First-principles data

PET-OMat-S (machine-learned potential) run on CoCu (P6̄m2), +1.6% uniaxial strain along [11-20] finished: energy relative to the unstrained cell = 1.541 meV/atom, uniaxial stress, positive in tension = 2.631 GPa
DFT-PBE run on WMoS₄, two-dimensional (2D) nanosheet, +1.5% biaxial strain in its plane finished: energy relative to the unstrained cell = 6.417 meV/atom, mean in-plane stress, positive in tension = 2.402 N/m
GFN1-xTB (tight binding) run on boron nitride (P6̄m2), +1.6% biaxial strain in the (0001) plane, other dimensions held finished: energy relative to the unstrained cell = 15.18 meV/atom, mean in-plane stress, positive in tension = 15.77 GPa
PET-OMat-S (machine-learned potential) run on Hf₂Ti₂CrC₅ (R3̄m), +2% biaxial strain in the (0001) plane finished: energy relative to the unstrained cell = 12.69 meV/atom, mean in-plane stress, positive in tension = 9.230 GPa